Computed values

r²SCAN predicts that Cr at the coincidence interface of Cu(111) with β-Si3N4(0001) (one solute atom per 0.50 nm², matched at 9:1 surface cells, rotated by 0°, Si3N4 strained by -0.3% and -0.3%) (remark: this method missed its lab check; an idealized interface, with no sites tried inside the Si3N4; the conductor would break within itself first; the fracture surfaces are metastable) has a ΔW_sep per solute atom (Rice-Wang), solute on the Cu fracture surface, negative for embrittlement of 0.41 eV and a Δ(2γ_int), solute on the Cu fracture surface of 0.13 J/m². ωB97M-V//ωB97X-D3(BJ) gives the gas-phase dissociation Ru(EtCp)2 → Ru(EtCp) + EtCp (remark: not checked against measurements) a D_0 of 5.91 eV. HSE06 ΔSCF on r2SCAN+rVV10 geometries predicts that an F atom (bonded to Hf, and to Si of the surface) of intact adsorbed HfF4 on dehydrated a-SiO2 (strained, exposed Si sites, 1.4 free OH nm⁻²) (adsorption density 0.69 nm⁻²) (remark: not checked against measurements; one small patch, and a learned potential made the glass; the surface is metastable, as it has a lower form; partly dissociated, with a bond stretched by over 18%; at best metastable, as a reacted form is lower) has a F 1s binding energy shift relative to F bonded to Hf in gas-phase HfF4 of 0.15 eV. r2SCAN on r2SCAN+rVV10 geometries predicts that a surface Ru atom (bonded to 9 Ru, and to O of the adsorbate; 1.2 Å below the adsorbate-free surface's top heavy atom) beside intact adsorbed acetone on Ru(0001)-p(2×2)-O (θ = 1/4, hcp sites) (adsorption density 0.99 nm⁻²) has a ground-state Bader charge of Ru of 0.18 e and a Bader charge of Ru with the core hole (hole charge included) of -0.12 e. HSE06-D3(BJ)//r2SCAN+rVV10 predicts that the reaction Si-H* + Si2Cl6 → Si-Si(SiCl3)Cl2* + HCl (ligand exchange on a hydrogen-ended surface; SiCl3 = trichlorosilyl) on Si(111):H (one H per top-layer Si) (computational cell spanning 1.15 nm^2) (remark: not checked against measurements) has an energy change on reactant adsorption (adsorbed minus separated) of -0.50 eV, a net energy change from isolated reactants to isolated products of 0.18 eV, a ΔE (separated reactants → adsorbed products, before desorption) of -0.06 eV and a desorption energy of the gaseous byproduct of 0.24 eV. r²SCAN gives an O atom (bonded to 1 In, 1 Ga and 1 Zn; 2.71 Å from the defect) at an O vacancy holding one H (charge +1; as H on metal; the missing O was bonded to 2 In, 1 Ga and 1 Zn; nearest metals Ga at 1.8 Å, Zn at 2.0 Å, In at 2.5 Å, In at 3.1 Å and In at 3.7 Å) in a-InGaZnO4 at a low density of 5.24 g/cm³ (remark: not checked against measurements; a learned potential made the glass; without the cell's charged background, about 0.2 eV higher per unit of positive charge; with the core hole its sign may differ) an initial-state contribution to the O 1s binding energy shift from the average over O atoms in the defect-free film of -0.21 eV and a defect-induced initial-state shift in the O 1s binding energy of the same atom of -0.34 eV. LDA gives cubic rocksalt (B1) AlN with magnesium and zirconium substituting 4.17% and 4.17% of the cations, respectively (cell and ions relaxed to zero stress, single Al44Mg2Zr2N48 SQS cell) (remark: not checked against measurements) a unit-cell parameter a of 4.056 Å. r2SCAN + transition-state theory with a kT/h prefactor gives Ge_2O≡Ge dangling bond near the Ge(001)/GeO2 interface (0.9 Å into the Ge from interface 1, total charge 0, reaction: Ge-H → bare Ge + H in a nearby bond) (remark: one path at one site in one model; more than one step, with one saddle converged; not checked against measurements) a log10 of the forward rate constant (s⁻¹) from the ZPE-corrected barrier at 125 °C of -10.4, a log10 of the forward rate constant (s⁻¹) from the ZPE-corrected barrier at 400 °C of -0.6, a log10(k_reverse [s⁻¹]) at 125 °C, incl. ZPE of 5.2 and a log10(k_reverse [s⁻¹]) at 400 °C, incl. ZPE of 8.6. G₀W₀@r2SCAN + r2SCAN relaxation energies predicts that the Ni interstitial in 3C-SiC [F-43m] (remark: a lower state may be missing; less sure for a partly filled d or f shell; not converged with the cell's size; not checked against measurements) has an E(+1/0) - E_VBM of 0.65 eV. r²SCAN predicts that chlorine substituting for oxygen in amorphous indium gallium zinc oxide (In:Ga:Zn = 2:3:1) (in place of an O atom that had two Ga neighbors at 1.84 and 1.87 Å and one In neighbor at 2.07 Å) (remark: a learned potential made the glass; not checked against measurements; one site in one model; the ion has left its site, so it's more like an interstitial near a neutral vacancy; includes a lasting rearrangement of the glass) has an E_CBM - E(+1/-1) of -0.63 eV. HSE gives silicon-substituted P21/c HfO2 (12.5% of cation sites) with the dopants filling adjacent cation planes in turn, the planes stacked along the polar phase's b axis (no applied stress or strain, modeled with a Hf28Si4O64 cell) (remark: not checked against measurements; the monoclinic phase is strongly distorted) a ⟨ε∞⟩ of 4.16. PBE0-D3(BJ) gives gaseous cyclo[CH2CH2CH2CHCH] a permanent electric dipole moment of 0.25 D, a HOMO energy level of -6.83 eV, a calculated HOMO–LUMO energy gap of 6.71 eV, a zero-point vibrational energy (ZPVE) of 307.3 kJ mol⁻¹ and an absolute entropy at 298 K and standard pressure of 289 J/(mol K). transition-state theory on rev-vdW-DF2//r2SCAN+rVV10 gives the reaction Ru(EtCp)2 → C14H17Ru* + H* (by C-H scission, on the surface's metal atoms; Ru(EtCp)2 = bis(ethylcyclopentadienyl)ruthenium) at a full inhibitor layer of (dimethylamino)trimethylsilane (bound by SiMe3(NMe2) + H* → SiC3H9* + C2H7N; 2.5 per nm²), less one molecule per cell, on model Ru native oxide: disordered RuO2 overlayer on Ru(0001), 3.8 OH per nm² (10 Pa gas pressure, 1.57 nm² cell) (remark: not checked against measurements; from a constrained structure, not a true saddle; its electronic state is in doubt; one patch of a glass that a learned potential made; with estimated vibrations) an Ea(from adsorbed state, 250 °C) in the Arrhenius rate law of 0.82 eV, a log10 of the first-order rate constant for reaction of the adsorbed species, in s⁻¹, at 250 °C of 4.7 and a log₁₀ of the forward reaction rate per surface site (s⁻¹) at 250 °C, back reaction ignored of -3.2. r2SCAN with half a core hole gives an O atom (neighbours In at 2.08 Å (which has 6 O), In at 2.18 Å (6 O), In at 2.26 Å (6 O), In at 2.63 Å (5 O); 2.6 Å from the defect) at an O vacancy (charge 0; the missing O was bonded to 2 In and 1 Zn; nearest metals In at 1.7 Å, In at 1.9 Å, Zn at 2.1 Å, In at 3.4 Å and In at 3.5 Å) in a-InGaZnO (In:Ga:Zn = 10:1:1) (1 eV broadening, energies calibrated against the measured ZnO peak) (remark: not checked against measurements; a learned potential made the glass; it may ionize in a larger cell) a peak absorption cross section at the oxygen K edge (1st peak out of 3) of 1.23 Mb, an absolute height of the 2nd of 3 peaks in the oxygen K-edge absorption spectrum of 0.87 Mb and a peak absorption cross section σ_peak at the oxygen K edge (3rd peak out of 3) of 0.48 Mb. GGA-PBEsol predicts that Al vacancy in RhAl [Pm-3m] (remark: the same calculation in r2SCAN missed its lab check on diffusion in compounds) has an activation energy for migration of 2.13 eV and an activation energy for diffusion (formation + migration), stoichiometric crystal at 300 °C of 3.07 eV. PBEsol ΔSCF on r2SCAN+rVV10 geometries predicts that a C atom (in C6H18HfN3; bonded to 3 H and N; one of 6 alike) of the adsorbed product of the step O-H* + Hf(NMe2)4 → O-Hf(NMe2)3* + HNMe2 on β-Si3N4 (0001) facet functionalized with OH at 6.0/nm² and NH at 6.0/nm² (adsorption density 0.67 nm⁻²) (remark: not checked against measurements; the surface is metastable, as it has a lower form; the product may have lower forms) has a C 1s binding energy minus that of C bonded to 3 H and one N in Hf(NMe2)4 gas of 0.05 eV. HSE06 (partly with r2SCAN force constants) + T-matrix and Boltzmann transport predicts that P on O's site in wurtzite ZnO [P63mc] (charge -1, no free-carrier scattering, 1e20 defects/cm³) (remark: the same calculation in r2SCAN missed its lab check on dopants that give free carriers; the change in the bonds probably reaches beyond the atoms calculated) has an average mass-only phonon-defect scattering rate at 1.5 THz of 0.039 ns⁻¹, an average mass-only phonon-defect scattering rate at 2 THz of 0.12 ns⁻¹, an average mass-only phonon-defect scattering rate at 3 THz of 1.0 ns⁻¹ and an average mass-only phonon-defect scattering rate at 4 THz of 0.85 ns⁻¹. PBE0-D3(BJ) predicts that the gas-phase reaction SiH3OCH(CH2N(CH3)2)(CH3) → SiH3OCH(CH2NCH3)(CH3) + CH3 (remark: not checked against measurements) has a ΔHr(T = 298 K) of 318.6 kJ mol⁻¹ and a molar reaction entropy at 298 K, 1 bar of 191 J/(mol K). ωB97M-V/SMD//B3LYP-D4 predicts that the aqueous reaction Si(OH)3-OH + H3PO4 (Si-O bond cleavage) (microsolvated by 3 extra waters, 1 mol/L etchant, associative route) (remark: this method missed its lab check) has a product complex (PC) electronic energy relative to infinitely separated reactants of -51.5 kJ mol⁻¹. PBEsol ΔSCF on r2SCAN+rVV10 geometries predicts that a surface O atom (bonded to 3 Al; 3.3 Å below the adsorbate-free surface's top heavy atom) beside intact adsorbed AlMe2(OiPr) on amorphous Al2O3 with 7.2 OH per nm² (coverage 0.90 per nm²) (remark: its lab check passed, but had no case like this; one small patch, and a learned potential made the glass; the surface is metastable, as it has a lower form; a bond of the surface opens) has a BE(O 1s) relative to E_vac of the surface prior to adsorption (single-line experimental calibration) of 536.81 eV and an O 1s relative binding energy (substrate line set to zero) of 0.77 eV. ωB97M-V/SMD//B3LYP-D4 gives the aqueous cleavage of the Si-Ge bond of SiH(GeH3)(OH)-GeH3 (a cluster model of SiGe) by water (3 further explicit waters, in pure water, direct path with no adduct) (remark: this method missed its lab check; ωB97M-V's barriers for Ge and SiGe are far above those from measured etch rates) a ΔE‡_elec(gas) contribution to ΔG‡ (25 °C) of 104.6 kJ mol⁻¹, a continuum solvation component of the Gibbs free energy barrier at 25 °C of -69.0 kJ mol⁻¹, a contribution of the zero-point energy change to the free energy of activation at 25 °C of 2.7 kJ mol⁻¹, a thermal enthalpy part of the Gibbs energy barrier at 25 °C of -1.6 kJ mol⁻¹ and a −TΔS‡ at 25 °C of 46.2 kJ mol⁻¹. r²SCAN predicts that GaN (P63mc) with Mg on 2.78% of the Ga sites (1.2×10²¹ cm⁻³) (periodic array of neutral dopants, at the undoped r2SCAN lattice, no spin-orbit coupling) (remark: not checked against measurements) has a doping-induced valence band edge shift (aligned at the host cores) of 0.061 eV, an unfolded weight at the valence band edge Ev of 94 %, a Mg contribution to the valence band maximum of 0.5 %, an EC(doped) − EC(undoped) with the host cores aligned of 0.095 eV, a spectral weight retained by the conduction band edge of 99 % and a Mg character at the bottom of the conduction band of 0.2 %. r²SCAN predicts that an O atom (neighbours Ga at 1.89 Å (which has 4 O), Ga at 1.93 Å (4 O), Ga at 2.00 Å (5 O); 2.53 Å from the defect) at an O vacancy (charge +1; the missing O was bonded to 3 Ga; nearest metals Ga at 1.8 Å, Ga at 1.8 Å, Ga at 2.8 Å, Ga at 3.1 Å and Ga at 3.6 Å) in Ga2O3 with an amorphous structure (remark: a learned potential made the glass; this form is never the stable one in HSE06) has a s-projected atomic spin population (PAW sphere) of 0.012 electrons and a p-projected spin density integrated over the atomic PAW sphere of 0.083 electrons. B2GP-PLYP-D3(BJ)//ωB97X-D3(BJ) predicts that the gas-phase ion-pair formation e⁻ + SiF3(dmae) → SiF3⁻ + dmae⁺ (rearranged) + e⁻ (dmae: 2-dimethylaminoethoxo) (remark: not checked against measurements) has a thermodynamic threshold (T = 0 K) of 8.04 eV. rev-vdW-DF2//r2SCAN+rVV10 predicts that the reaction SiMe3(NHSiMe3) → C6H18NSi2* + H* (by C-H scission; SiMe3(NHSiMe3) = hexamethyldisilazane) on bare Cu(111) (0.88 nm² cell) (remark: r2SCAN+rVV10 missed its lab check on barriers; crowded by its periodic images) has a surface reaction barrier starting from the adsorbed state of 1.38 eV and a transition-state energy relative to the separated reactants of 0.75 eV. B2GP-PLYP-D3(BJ)//ωB97X-D3(BJ) predicts that the gas-phase ion-pair formation e⁻ + GeHMe → GeH⁺ + CH3⁻ + e⁻ (remark: not checked against measurements) has a thermodynamic threshold (T = 0 K) of 10.43 eV. r²SCAN gives an O atom (bonded to 3 In and 1 Zn; 3.13 Å from the defect) at an O vacancy holding two H (charge 0; as two H on metals; the missing O was bonded to 4 In; nearest metals In at 2.1 Å, In at 2.2 Å, In at 2.2 Å, In at 2.3 Å and Zn at 3.5 Å) in In-Zn-O in the amorphous phase (In:Zn at. ratio 1:1) (remark: not checked against measurements; a learned potential made the glass; with the core hole its sign may differ) an initial-state contribution to the O 1s binding energy shift from the average over O atoms in the defect-free film of -0.21 eV and a defect-induced initial-state shift in the O 1s binding energy of the same atom of 0.00 eV. ωB97X-D3(BJ) predicts that gaseous LaI3⁺ (doublet, rearranged, cation of: lanthanum triiodide) has a harmonic wavenumber of normal mode 1 of 6 in order of increasing frequency of 30 1/cm, a harmonic wavenumber of normal mode 2 of 6 in order of increasing frequency of 34 1/cm, a harmonic wavenumber of normal mode 3 of 6 in order of increasing frequency of 109 1/cm, a harmonic wavenumber of normal mode 4 of 6 in order of increasing frequency of 150 1/cm, a harmonic wavenumber of normal mode 5 of 6 in order of increasing frequency of 204 1/cm and a harmonic wavenumber of normal mode 6 of 6 in order of increasing frequency of 236 1/cm. r2SCAN+SOC + Boltzmann transport with a constant mean free path predicts that tetragonal Nb3Ga2 [P4/mbm] (r2SCAN lattice parameters and atomic positions) (remark: not checked against measurements) has a transverse orbital magnetoresistance ratio averaged over three axes for field times mean free path of 100 T nm of 1.7 %, a transverse orbital magnetoresistance ratio averaged over three axes for field times mean free path of 1000 T nm of 40 %, a longitudinal orbital magnetoresistance Δρ/ρ at Bℓ = 100 T nm, averaged over three axes of 0.45 % and a longitudinal orbital magnetoresistance Δρ/ρ at Bℓ = 1000 T nm, averaged over three axes of 6.2 %. PBE0-D3(BJ) predicts that the gas-phase reaction Al(CH3CH(CH3)O)(N(CH3)2)2 → Al(CH3CH(CH2)O)(N(CH3)2) + HN(CH3)2 has a magnitude of the imaginary vibrational wavenumber at the saddle point of 1426 1/cm, a dTS(C-H), breaking bond of 1.49 Å, a dTS(Al-N), breaking bond of 1.906 Å and a transition-state N–H distance for the bond being formed of 1.309 Å. ωB97M-V//PBE0-D3(BJ) predicts that gaseous NbCl has an energy of the broken-symmetry triplet relative to the quintet of 57.3 kJ/mol. r²SCAN predicts that Ti replacing Hf in ferroelectric orthorhombic HfO2 (overall spin moment 1 μB when the defect charge is -1, 2 μB when it is -2) (remark: this method missed its lab check) has an E(-1/-2) - E_VBM of 4.36 eV and an E_CBM - E(-1/-2) of 0.57 eV.